Simulation summary

Q: What does optB88-vdW//rev-vdW-DF2 give for an adlayer of NO on Si-terminated hexagonal MoSi2(10-11) (1.07 nm² cell) (remark: not checked against measurements; the surface itself rearranges; at best metastable in rev-vdW-DF2; a structure isn't fully relaxed)?
A: The average adsorption energy per adsorbate at a coverage of 10.3 nm⁻² (negative if bound) is -1.76 eV.

Q: What does HSE06 give for a Br_{Se} center in GeAsSe [No. 52] (chemical potentials referenced to the elemental phases) (remark: not checked against measurements)?
A: The energy of defect formation with the Fermi level at the gap centre is 0.55 eV, the preferred defect charge q with the electron chemical potential at mid-gap is 1 e, the defect formation energy ΔHD,q (q = +1, EF = EV) is -0.60 eV and the defect formation energy ΔHD,q (q = -1, EF = EV) is 2.61 eV.

Q: What does ωB97X-D3(BJ) give for the transition state of the gas-phase ligand exchange Ir(acac)(CO)2 + SiH2Cl2 → IrCl(CO)2 + SiH2ClOC(CH3)(CHC(CH3)(O)) (singlet path, step 1 of 2; acac: acetylacetonate)?
A: The r(Ir–O) of the scissile bond is 2.08 Å, the bond order (Mayer) of the Ir–O bond broken on going from reactants to products is 0.41, the r(Si–Cl) of the scissile bond is 2.16 Å, the bond order (Mayer) of the Si–Cl bond broken on going from reactants to products is 0.86, the iridium–chlorine distance for the bond that the reaction forms is 2.50 Å and the iridium-chlorine bond order from Mayer analysis for the bond that the reaction forms is 0.38.

Task: estimate the r2SCAN result for a Zn atom (bonded to 4 O at 1.96 to 2.14 Å) in low-density amorphous InGaZnO4 (5.24 g/cm³) (sample 5, generated by quenching, no defect introduced) (remark: such values missed their lab check; a learned potential made the glass).
Answer: C_Q(⁶⁷Zn) 18.4 MHz and ηQ 0.84

Task: estimate the r2SCAN+rVV10 result for N2O on unpassivated, bare Ru(0001) (not dissociated, surface concentration 0.99E14 cm-2) (remark: at best metastable, as a reacted form is lower in r2SCAN+rVV10).
Answer: shortest N(adsorbate)-Ru(surface) bond length 1.99 Å, shortest O(adsorbate)-Ru(surface) bond length 2.06 Å, maximum change in N–N bond length upon adsorption 0.236 Å and largest change in N–O bond distance upon adsorption 0.187 Å

Q: What does r2SCAN give for a Zn atom (bonded to 4 O; 3.03 Å from the defect) at interstitial H (charge -1; as H on metal; nearest metals In at 2.0 Å, In at 2.0 Å, In at 2.3 Å, Zn at 3.0 Å and Zn at 3.0 Å) in amorphous InGaZnO_x (In/Ga/Zn molar ratio 4/2/3) (remark: not checked against measurements; a learned potential made the glass; usually not the lowest form at this charge; includes a lasting rearrangement of the glass; without the cell's charged background, about 0.2 eV higher per unit of positive charge; with the core hole its sign may differ)?
A: The initial-state ΔBE(Zn 1s) vs. the Zn mean in the defect-free film is -0.04 eV and the Zn 1s binding energy shift in the initial-state approximation, relative to the same atom without the defect is -0.57 eV.

Q: What does PBEsol ΔSCF on r2SCAN+rVV10 geometries give for a surface Mo atom (bonded to 10 Mo, and to N of the adsorbate; 0.1 Å above the adsorbate-free surface's top heavy atom) beside intact adsorbed BuNH2 on clean Mo(110) (at a coverage of 0.89/nm²) (remark: its lab check passed, but had no case like this)?
A: The Mo 3d5/2 XPS peak position on a Fermi-referenced binding-energy scale calibrated with one measured line is 227.82 eV and the XPS chemical shift of Mo 3d5/2 from the substrate component is -0.08 eV.

Q: What does HSE06 (partly with r2SCAN force constants) + T-matrix and Boltzmann transport give for an Au_{Al} center in α-Al2O3 (charge state +2, free-carrier scattering neglected, defect concentration 1 × 10²⁰ cm⁻³, T = 300 K, RTA) (remark: the same calculation in r2SCAN missed its lab check on dopants that give free carriers; the defect's scattering is probably a little low; may not be converged in the phonon mesh)?
A: The frequency below which phonons carry 50% of the heat is 4.6 THz and the phonon mean free path (MFP) at which cumulative κ reaches 50% of the total is 27 nm.

Task: estimate the PBEsol result for Be-alloyed rock-salt MgO containing 1 Be in place of Mg per 16 formula units ((111) film, -2% epitaxial strain, Cm phase) (remark: not checked against measurements).
Answer: theoretical energy gap 4.73 eV

Q: What does ωB97M-V//ωB97X-D3(BJ) give for gaseous Au(N2)⁻ (anion of: (dinitrogen)gold)?
A: The 2S+1 (ground state) is 1.

Q: What does HSE06 on r2SCAN+rVV10 geometries give for an unsupported 6-cation-layer (001) slab cleaved from ferroelectric o-ZrO2 (Pca21) (polar axis along c, under -1.5% biaxial strain, 1 OH⁻ adsorbed on the positive surface and 1 H⁺ on the negative surface per 26 Å² cell) (remark: not checked against measurements; rough, as the bare film leaves this phase)?
A: The H2O adsorption energy per pair of charges placed on the faces, relative to the clean slab (negative if exothermic) is -0.723 eV.

Task: estimate the r2SCAN result for Sc-doped polar orthorhombic HfO2 (Pca2₁) with Sc on 12.5% of cation sites and charge-compensating vacancies on 3.12% of O sites ((111) epitaxial film, +2% biaxial strain, alloy modeled by one Hf28Sc4O62 SQS) (remark: not checked against measurements).
Answer: ⟨ε^S⟩, static relative permittivity 24.3, low-frequency dielectric constant along the growth direction at constant strain 22.7, one third of the trace of the optical dielectric tensor 4.62, εa at fixed strain (static, long axis) 21.0, ε22^S (static) 24.6 and ε33^S (static, polar axis c) 27.4

Q: What does transition-state theory on optB88-vdW//r2SCAN+rVV10 give for the reaction MoO2(acac)2 → C10H13MoO6* + H* (by C-H scission; MoO2(acac)2 = bis(acetylacetonato)dioxomolybdenum) at a full inhibitor layer of aniline (bound by aniline → C6H6N* + ½ H2; 2.0 per nm²) on clean W(110) (A = 1.48 nm², P = 10 Pa) (remark: not checked against measurements; assumes that the H is carried off; with estimated vibrations)?
A: The log10(net TOF / s⁻¹) at 150 °C, without competing reactions is -8.6, the log10(net TOF / s⁻¹) at 250 °C, without competing reactions is -4.4 and the log10(net TOF / s⁻¹) at 350 °C, without competing reactions is -1.6.

Task: estimate the r2SCAN+rVV10 result for butylphosphonic acid adsorbed on (0001) surface of wurtzite CoO bearing 5.7 bridging OH groups per square nanometre, representing cobalt native oxide (1.40 nm² of surface per supercell) (remark: not checked against measurements).
Answer: molecular adsorption energy, E(surface + molecule) − E(surface) − E(molecule) -2.22 eV

Task: estimate the LAK on r2SCAN geometries result for an O atom (neighbours Ga at 1.82 Å (which has 3 O), Ga at 1.85 Å (4 O), Zn at 1.95 Å (4 O); 3.03 Å from the defect) at an O vacancy (charge +1; the missing O was bonded to 2 In and 2 Ga; nearest metals Ga at 1.9 Å, In at 2.3 Å, Ga at 2.5 Å, In at 2.8 Å and In at 3.6 Å) in amorphous InGaZnO_x (In/Ga/Zn molar ratio 2/3/1) (remark: not checked against measurements; a learned potential made the glass; it may ionize in a larger cell; this form is never the stable one in HSE06).
Answer: contact hyperfine parameter for O-17 -36.1 MHz, ¹⁷O hyperfine tensor eigenvalue closest to zero -28.3 MHz, intermediate-magnitude principal value of the ¹⁷O hyperfine tensor -28.4 MHz and largest-magnitude principal component of the oxygen-17 hyperfine interaction -51.7 MHz

Task: estimate the ωB97M-V//r2SCAN+rVV10 result for the reaction [C4H10O3P]* + Mo(CO)6 → [C4H10O3P]Mo(CO)5* + CO at a full inhibitor layer of butylphosphonic acid (bound by BuPO3H2 + OH* → PC4H10O3* + H2O; 3.4 per nm²) on amorphous SiO2 surface with an OH density of 4.1 nm⁻² (1.45 nm² of surface per supercell) (remark: not checked against measurements; one patch of a glass that a learned potential made; the separated products may be too high; the slab has a lower form).
Answer: reaction energy from the separated reactants to the separated products 0.25 eV

Task: estimate the HSE06 on r2SCAN geometries result for an O atom (bonded to 1 Ga and 2 Zn; 2.86 Å from the defect) at interstitial H (charge -1; as H on metal; nearest metals Zn at 1.6 Å, Zn at 1.9 Å, Zn at 2.6 Å, Zn at 2.8 Å and Zn at 2.9 Å) in amorphous InGaZnO_x (In/Ga/Zn molar ratio 1/1/4) (remark: such values missed their lab check; a learned potential made the glass; usually not the lowest form at this charge; includes a lasting rearrangement of the glass).
Answer: ¹⁷O NMR quadrupolar coupling parameter C_Q -4.72 MHz

Q: What does r2SCAN+rVV10 give for GaN (wurtzite), Mg content 12.5% and Ti content 12.5% of cation sites (fully relaxed, one Ga36Mg6Ti6N48 SQS, lowest unconstrained polarization switching pathway found for 48 f.u.)?
A: The transition-state cell volume normalized per cation site is 23.69 Å3, the c/a ratio at the transition state is 1.623 and the theoretical energy gap (at the transition state) is 2.02 eV.

Q: What does RPBE//rev-vdW-DF2 give for CH(ads) → C(ads) + H(ads) on NiSi(111) with Ni/Si termination (remark: not checked against measurements; the surface itself rearranges)?
A: The ΔrE for separately adsorbed species is 0.43 eV.

Q: What does r2SCAN+rVV10//rev-vdW-DF2 give for NH3 adlayer on the Rh(211) surface (slab area 1.07 × 10⁻¹⁴ cm² per cell) (remark: the slab's lower magnetic state isn't used)?
A: The average adsorption energy per adsorbate at a coverage of 0.9 nm⁻² (negative if bound) is -1.32 eV, the average adsorption energy per adsorbate at a coverage of 3.7 nm⁻² (negative if bound) is -1.14 eV, the average adsorption energy per adsorbate at a coverage of 5.6 nm⁻² (negative if bound) is -0.97 eV and the average adsorption energy per adsorbate at a coverage of 7.5 nm⁻² (negative if bound) is -0.81 eV.

Task: estimate the rev-vdW-DF2 result for the dissociation step *COOH → *CO + *OH on the (110) facet of IrAl terminated by both Al and Ir (remark: this method missed its lab check).
Answer: intrinsic activation energy of the surface step, from the adsorbed reactant 0.78 eV

Q: What does RPBE on rescaled r2SCAN geometries give for an extra O atom in amorphous TiSi (in one cell, at the highest saddle of the easiest endless path, with nearby atoms Si 1.70, Ti 2.05, Ti 2.21, Ti 2.44 Å away, without zero-point energy) (remark: not checked against measurements; a most stable site has a host atom moved to another place, and a lower one may have been missed; for H in metallic glasses such barriers are mostly above the measured ones; a learned potential made the glass)?
A: The activation barrier for diffusion is 1.95 eV.

Task: estimate the ωB97M-V//ωB97X-D3(BJ) result for the gas-phase dissociation SiCl(NMe2)2⁺ → SiCl(NMe2)⁺ + NMe2 (remark: not checked against measurements).
Answer: ΔE of dissociation at 0 K 4.76 eV

Task: estimate the PBEsol on HSE06 geometries result for a V_{Si}-S_{Si} pair in Si (charge +1, spin 1/2, about Cs symmetry, nucleus: S with 3 Si at 2.31 to 2.32 Å, part of the defect, 4.03 Å from the atom with the most spin).
Answer: ³³S quadrupolar coupling constant CQ 21.9 MHz and spin density integrated over the atom's Voronoi cell 0.009 electrons